Computed values

Task: estimate the BLYP result for Rb3KS2 [P-4m2].
Answer: shear modulus (VRH average) 7.20 GPa, aggregate Young's modulus Y (VRH) 18.55 GPa, elastic stiffness constant C<sub>11</sub> 23.79 GPa, elastic stiffness constant C<sub>12</sub> 12.32 GPa, elastic stiffness constant C<sub>13</sub> 7.70 GPa and elastic stiffness constant C<sub>33</sub> 28.37 GPa

Q: What does DFT-HSE06 give for Na2LiRhH6 [P-3m1] (-0.8% biaxial strain in the (0001) plane)?
A: The calculated minimum direct energy gap is 4.197 eV, the strain energy is 0.306 meV atom⁻¹ and the avg. in-plane stress (+ = tension) is -0.505 GPa.

Task: estimate the DFT-r2SCAN result for TaMo<sub>2</sub>TiSi<sub>4</sub> [Pmm2, orthorhombic] (-3% axial strain in the [010] direction).
Answer: longest Si–neighbour distance in the first coordination sphere 3.160 Å and mean lateral strain ε<sub>lat</sub> 1.437 %

Q: What does rSCAN give for Ta2VRh [P4/mmm]?
A: The density of electronic states g(E) within roughly 0.2 eV on either side of the Fermi level is 0.818 states/eV per atom and the Fermi-surface average of v<sub>F</sub> is 3.459 10⁵ m/s.

Task: estimate the DFT-PBEsol result for GeSi<sub>7</sub> [R3, rhombohedral].
Answer: density of electronic states g(E) within roughly 0.2 eV on either side of the Fermi level 0.147 states/eV per atom, shear modulus (VRH average) 59.43 GPa, aggregate Young's modulus Y (VRH) 145.2 GPa, elastic stiffness constant C<sub>11</sub> 165.9 GPa, elastic stiffness constant C<sub>12</sub> 46.88 GPa and elastic stiffness constant C<sub>13</sub> 47.45 GPa

Q: What does DFT-HSE06 give for Cd<sub>4</sub>SeTe<sub>3</sub> [Amm2, orthorhombic]?
A: The calculated minimum direct energy gap is 1.219 eV.

Q: What does DFT (LDA) give for Sr<sub>4</sub>LiB<sub>3</sub>N<sub>6</sub> [Im-3m, cubic] (remark: without LO-TO splitting)?
A: The highest optical phonon frequency at Γ is 1709 1/cm.

Q: What does DFT-HSE06 give for CuPd [R-3m, rhombohedral]?
A: The density of electronic states g(E) within roughly 0.4 eV on either side of the Fermi level is 0.385 states/eV per atom.

Task: estimate the LC-ωPBE result for RbCsHCl [R3m, rhombohedral] ((0001) plane strained biaxially by +1.6%, remaining dimensions unchanged).
Answer: lowest zone-center optical phonon frequency (negative if imaginary) 46.40 1/cm

Q: What does DFT-r2SCAN give for Cu2CdSiS3Se [Cm]?
A: The lattice constant a is 7.821 Å, the b is 7.806 Å, the lattice constant c is 6.473 Å, the theoretical density is 4.627 g/cm^3, the mean nearest-neighbour (NN) spacing is 2.253 Å and the conventional-cell β is 126.5 °.

Q: What does DFT-PBEsol give for BaLu2Se4 [Fd-3m] (remark: without LO-TO splitting)?
A: The highest optical phonon frequency at Γ is 195 1/cm.

Task: estimate the GW (G₀W₀@HSE06) result for NaK3TiS4 [P-43m] (on the lattice of NaAg3TiS4).
Answer: calculated bandgap energy 3.50 eV